Calculated properties

Within HSE06, a (101) film of LaPd4In2 (about 9 Å thick (on the ordered crystal's own axes), with Sn for the outermost In) is found to have a theoretical bandgap energy of 0.00 eV.
a (100)-oriented BCuHg$_{2}$S$_{4}$ surface [I$\bar{4}$] (13.6 Å film) was studied in HSE06, where its theoretical bandgap energy equals 1.19 eV.
Within HSE06, Ag$_{3}$Te$_{2}$ [P$\bar{4}$2$_{1}$m] is found to have a theoretical bandgap energy of 0.00 eV.
Within r2SCAN, ordered Na$_{0.5}$Li$_{0.5}$O [Cmmm] is found to have a theoretical bandgap energy of 3.09 eV.
Cl$_{2}$Cs$_{2}$F$_{4}$Pt [I4/mmm] was studied in HSE06, where its theoretical bandgap energy equals 3.80 eV.
Within mTASK, ordered Cd$_{0.8}$Hg$_{0.2}$Se$_{0.2}$Te$_{0.8}$ [Imm2] is found to have a theoretical bandgap energy of 1.26 eV.
Within HSE06, a (010)-oriented ordered Mg$_{0.5}$Cd$_{0.25}$Zn$_{0.25}$Se surface [Cm] (4.2 Å film) is found to have a theoretical bandgap energy of 3.64 eV.
Within HSE06, a (110)-oriented slab of lanthanum dititanate (about 12 Å thick (on the ordered crystal's own axes), with S for the outermost O) is found to have a theoretical bandgap energy of 4.35 eV.
a (001)-oriented NiSi$_{2}$V$_{2}$ surface [C2/m] (15.2 Å film) was studied in HSE03, where its theoretical bandgap energy equals 0.00 eV.
a (10$\bar{1}$0)-oriented AuRh$_{4}$Ti$_{3}$ surface [R$\bar{3}$m] (5.0 Å film) was studied in WC, where its theoretical bandgap energy equals 0.00 eV.
Within HSE06, epsilon-nickel nitride is found to have a theoretical bandgap energy of 0.00 eV.
Within GLLB-SC, Ca$_{6}$S$_{5}$Se [C2/m] is found to have a theoretical bandgap energy of 4.58 eV.
Mn$_{5}$Ta$_{4}$V [P4/mmm] was studied in HSE06, where its theoretical bandgap energy equals 0.00 eV.
a (10$\bar{1}$1)-oriented In$_{4}$MgNi$_{2}$ surface [R$\bar{3}$m] (3.7 Å film) was studied in LDA, where its theoretical bandgap energy equals 0.00 eV.
A sheet of SbSe2 [C2/m] (1 layer) was studied in HSE06+D3, where its theoretical bandgap energy equals 1.69 eV.
a (001)-oriented Ca$_{5}$Pd$_{2}$ surface [C2/c] (7.6 Å film) was studied in PBEsol, where its theoretical bandgap energy equals 0.00 eV.